r2SCAN+rVV10 predicts that RbInH₂ (Cmcm) has a density of 3.65 g/cm³, an energy above competing phases of -39 meV/atom and a cohesive energy of 2.28 eV/atom.
r2SCAN gives LiTl₃O₂ (C2/m) a distance from the electrons' edge to the other spin's of 0.00 eV, an electrons' distance to the next band at their edge of 0.84 eV, a holes' least distance to the next band, among the states near their edge of 0.58 eV, a hole mass in the lightest direction of 0.74 mₑ, a hole mass in the heaviest direction of 1.51 mₑ and a distance from the holes' edge to the other spin's of 0.00 eV.
r2SCAN predicts that ordered Hf₀.₇₅Zr₀.₂₅C (Pm3̄m) has a net magnetic moment of 0.0 μB/atom.
HSE06 gives Sb₂Te₂S (Pnma) a theoretical least direct gap of 0.89 eV and a theoretical band gap with spin-orbit coupling of 0.49 eV.
r2SCAN predicts that Pu₅AsS₄ (I4/m) (remark: 97% if the elements aren't told apart) has a share of the equilibrium shape on its main form of face of 63 %.
r2SCAN gives the (112̄0) surface of Mn₂Pd₇Sn₃ (P3̄m1) a surface energy of 1.2 J/m2.
r2SCAN gives Y₁₁MoF₃₆ (P1) a formation energy of -4.3 eV/atom.
HSE06 gives TlCu₂TaS₄ (Ama2) a theoretical least direct gap of 2.78 eV and a theoretical band gap with spin-orbit coupling of 2.46 eV.
r2SCAN+rVV10 gives Zr2PdGe (P21/m) a density of 7.87 g/cm³, an energy above competing phases of 120 meV/atom, a cohesive energy of 5.88 eV/atom and a states at Fermi level of 0.83 per eV per atom.
PBEsol predicts that ordered Ta₀.₃₇₅Nb₀.₆₂₅ (P4/mmm) has a density of 11.89 g/cm³, an energy above competing phases of 3 meV/atom and a states at Fermi level of 1.44 per eV per atom.
r2SCAN predicts that ThNbN₃ (Cmcm) has a density of 8.13 g/cm³, an energy above competing phases of 48 meV/atom and a cohesive energy of 6.90 eV/atom.
r2SCAN+rVV10 gives the (111) surface of Hf₃Ni₃Sb₄ (I4̄3d) (non-spin-polarized) (remark: may be polar) a surface energy of 1.7 J/m2.
r2SCAN, of the electrons alone, at long wavelengths predicts that scheelite-type CaMoO₄ has a refractive index of 1.935 and a birefringence of 0.003. In the lab, it shows a refractive index of 1.974 (powellite, tetragonal, at 589 nm) and a size of the birefringence of 0.011 (powellite, at 589 nm).
r2SCAN gives LiPr3Rh3 (Cmcm) a shear modulus of 18 GPa and a Young's modulus of 51 GPa.
r2SCAN gives the (111) surface of G-phase Nb₆Co₁₆Ge₇ an adsorption energy of whole H2O in r2SCAN of -0.92 eV.
r2SCAN gives the (101̄) surface of Mn₃Fe (P1) a surface energy of 1.8 J/m2.